DFT results

In the lab, WB (β, orthorhombic Bf CrB-type, Cmcm) shows a band gap of 0 eV (metallic, no gap). RPBE predicts that WB (space group Pnma) (compare: structure) has a band gap in RPBE of 0.00 eV.
r2SCAN predicts that Ba₃Au₂ (space group P4/mbm) has a logarithmic mean energy of the phonons that couple in r2SCAN of 5.0 meV and a product of λ and the phonons' mean square energy of 13 meV².